When the sodium-vacancy pair (Na_Cd–V_Te) in zincblende CdTe (charge +1) is calculated with DFT (r2SCAN) (remark: such values missed their lab check, which had only other elements), the initial-state Te 3d BE shift vs. the perfect crystal (avg. of 3 atoms, 3.7 Å from defect center) is -0.23 eV, the initial-state Cd 3d BE shift vs. the perfect crystal (avg. of 3 atoms, 4.2 Å from defect center) is 0.70 eV, the initial-state Te 3d BE shift vs. the perfect crystal (avg. of 2 atoms, 4.9 Å from defect center) is 0.37 eV, the initial-state Cd 3d BE shift vs. the perfect crystal (avg. of 6 atoms, 4.9 Å from defect center) is 0.14 eV and the initial-state Te 3d BE shift vs. the perfect crystal (avg. of 3 atoms, 5.8 Å from defect center) is 0.43 eV.